Calculated properties

YV2Ru3 (P4/mmm), at 6 GPa / r²SCAN (remark: doubtful: the average over energy may be far from the value at the Fermi level itself, and can even change the other way) / average DOS within approximately ±0.2 eV of the Fermi level 0.779 states/eV per atom